Formula  Case  Functional  Remark  Result
unmodified TiN (100) surface  ordered monolayer of the carboxylic acid C9H18O2 (R-COOH → RCOO* + ½ H2, R = octyl), 3.74 molecules per nm², 1 per cell  rev-vdW-DF2  not checked against measurements  reaction energy per molecule (from the uncoated surface and the gas, negative if favourable) -2.88 eV; reaction energy per area (from the uncoated surface and the gas, negative if favourable) -10.7 eV/nm²; work function of the uncoated surface 3.20 eV
step c-[CH(O)CH2CH2CHCHCH2CH2CH](ad) → cod(ad) + O(ad) on the (111) facet of Rh  cod: 1,5-cyclooctadiene  rev-vdW-DF2  not checked against measurements  reaction energy (each species adsorbed separately) -0.59 eV